Computed values

Q: What does one-shot HSE06 on r2SCAN+rVV10 orbitals and geometries give for a substrate-free brookite-type TiO2 film ((210) orientation, 5 cation layers) (pristine surface, indexed using lattice parameters 9.2, 5.4 and 5.1 Å) (remark: not checked against measurements)?
A: The surface energy (mean of both faces) is 0.78 J/m².

Task: estimate the optB88-vdW//rev-vdW-DF2 result for RhCl(CO)2(ads) → Rh(CO)2(ads) + Cl(ads) on Rh(111) at an O precoverage of 9.9 nm⁻² (cell cross-section 1.01 nm^2) (remark: this method puts whole depositions too far uphill; the layer rearranges into a higher form than its reference, and a lower one may exist; the search may have missed a lower arrangement of the layer).
Answer: reaction energy (each species adsorbed separately) 0.51 eV

Q: What does PBEsol give for the polar Pca2₁ phase of Hf0.5Zr0.5O2 with 6.25 cat.% Te (stress-free, one Hf15Zr15Te2O64 SQS, monodomain, 1 = long axis, 3 = polarization direction with fluorite as the nonpolar reference) (remark: not checked against measurements)?
A: The piezoelectric constant e33 is -1.11 C/m², the piezoelectric constant e31 is -1.58 C/m², the piezoelectric constant e32 is -1.37 C/m², the piezoelectric constant e15 is -0.29 C/m² and the piezoelectric constant e24 is 0.66 C/m².

Task: estimate the HSE06 result for a Ge vacancy near the interface of pseudomorphic Si0.75Ge0.25 on Si(001) (2.1 Å into the Si0.75Ge0.25 from interface 1, at a site bonded to 4 Si) (remark: one site in one model; a nearby site is lower; a lower state of another sort isn't counted; this method missed its lab check).
Answer: effective correlation energy U (charge +1) 0.04 eV, effective correlation energy U (charge 0) 0.65 eV and effective correlation energy U (charge -1) 0.02 eV

Task: estimate the PBEsol on r2SCAN geometries result for Mg on Zn's site at the inversion domain boundary of the type IDB* on (10-10) in ZnO in P63mc (charge 0) (remark: not checked against measurements).
Answer: segregation energy (on the site nearest the fault plane, negative if bound) -0.006 eV and segregation energy (on the lowest site near the fault, negative if bound) -0.012 eV

Task: estimate the transition-state theory on r2SCAN+rVV10 result for HfCl4 adsorbed on a full inhibitor layer of acetylacetone (enol) (bound by Hacac → C5H7O2* + ½ H2; 2.7 per nm²) on clean W(110) (in-plane cell area 1.48 nm², pressure of the gas 10 Pa) (remark: not checked against measurements; with estimated vibrations).
Answer: log10 of the equilibrium fractional coverage by the intact molecule, ignoring reactions (250 °C) -9.5

Q: What does B2GP-PLYP-D3(BJ)//ωB97X-D3(BJ) give for the gas-phase dissociative electron attachment e⁻ + WO2H(OiPr) → W(O)H(OiPr)⁻ + O (remark: not checked against measurements)?
A: The thermochemical threshold energy at 0 K is 6.61 eV.

Task: estimate the r2SCAN+rVV10//rev-vdW-DF2 result for the surface reaction CH2CH_ads → CH2_ads + CH_ads on Mo5Si3(110), Si termination (remark: not checked against measurements).
Answer: reaction energy (each species adsorbed separately) -0.21 eV

Q: What does LDA give for CaTiO3 (ilmenite type) (unstressed) (remark: not checked against measurements; the ilmenite-type cell's phonons weren't tested)?
A: The energy relative to the perovskite phase is 296.5 meV per formula unit.

Task: estimate the a mean-field microkinetic model on rev-vdW-DF2 (worse than guessing on published processes) result for thermal ALD of CuAl2 on Al-terminated θ-CuAl2(001) from [Cu(Me-amd)]2, then Al(CH3)3 (doses: 10 Pa for 2 s then 100 Pa for 10 s, with 5 s purges, Me-amd: N,N'-dimethylacetamidinate) (remark: this model missed its lab check; growth from the precursor alone may be false; the precursor already loosens a ligand as it lands; the model has no sink for the precursor's carbon, so any that stays limits growth; saturation is unsure, as dense layers rebuild the surface; the cycles deposit an excess of the co-reactant's metal, with solid AlN favoured; the co-reactant alone keeps depositing its own metal).
Answer: net Al growth per cycle (400 °C) 3.6 atoms/nm² and net Cu growth per cycle (400 °C) 0.00 atoms/nm²

Task: estimate the scalar-relativistic LDA result for an isolated pair of neutral F and K atoms (lowest electronic state found, relative to the separate atoms) (remark: not checked against measurements).
Answer: interaction energy (0.125 Å apart) 8759.3 eV, interaction energy (0.15 Å apart) 6445.6 eV, interaction energy (0.2 Å apart) 3778.1 eV, interaction energy (0.25 Å apart) 2368.4 eV, interaction energy (0.3 Å apart) 1572.3 eV and interaction energy (0.35 Å apart) 1100.3 eV

Task: estimate the ωB97M-V//PBE0-D3(BJ) result for the gas-phase reaction Al(iPr-amd)3 → Al(iPr-amd)2 + iPr-amd (iPr-amd: N,N'-diisopropylacetamidinato) (remark: not checked against measurements).
Answer: bond dissociation enthalpy at 298 K 503.4 kJ/mol, Gibbs energy of reaction at 298 K and 1 bar 424 kJ/mol, Gibbs energy of reaction at 500 K and 1 bar 371 kJ/mol and Gibbs energy of reaction at 700 K and 1 bar 319 kJ/mol